First-principles data

Within HISS, a (11-20)-oriented surface of NiAs-type cobalt monoantimonide (7.6 Å slab) is found to have a computed band gap of 0.0 eV. A (10-11)-oriented surface of Au6Cu7 (R-3m) (8.4 Å slab) was studied in r²SCAN, where its surface energy equals 1.2 J/m². Within PET-OMat-S (machine-learned potential), Ta2MnFe (Fm-3m) is found to have a shear modulus (Hill average) of 75.93 GPa, a Young's modulus (Hill average) of 203.3 GPa, an elastic constant C11 of 316.9 GPa, an elastic constant C12 of 156.2 GPa, an elastic constant C44 of 73.12 GPa and a Poisson's ratio (Hill average) of 0.339. A substitutional tantalum impurity at the scandium site (TaSc) in discandium carbide (Sc2C) (P-3m1) (sublattice concentration 1/18) was studied in PET-OMAD-S (machine-learned potential), where its substitution energy equals -0.2 eV. Within r²SCAN, the (10-10) surface of La2Sc (R32) (5.3 Å film) is found to have a surface energy of 0.9 J/m². Within r²SCAN, a substitutional silicon impurity at the germanium site (SiGe) (site 2 of 3) in scandium digermanide (ScGe2) (C2/c) (sublattice concentration 1/32) is found to have a substitution energy of 0.2 eV. A (100)-oriented surface of Gd2S3-type scandium(III) oxide (8.4 Å slab) was studied in LDA, where its ionization potential equals 6.6 eV. Sb2S2Te (R-3m) was studied in rMS-RPBEl, where its mean electron mass equals 0.16 electron masses. An isolated sheet of ZrGeSSe3 (Cmc21) (1 monolayer) was studied in HSE03, where its electron affinity equals 3.9 eV. Ta2WB2 (P4/mbm) was studied in WC, where its density of states within about 0.2 eV of the Fermi level equals 0.229 states/eV per atom. Mg6Cd15Sb2Te19 (Cm) (dopants close together) was studied in GGA-PBEsol, where its interaction energy of the pair (negative for attraction) equals -0.454 eV. A (100)-oriented surface of AcHO2 (P21/m) (8.7 Å slab) was studied in LDA, where its computed band gap equals 2.8 eV.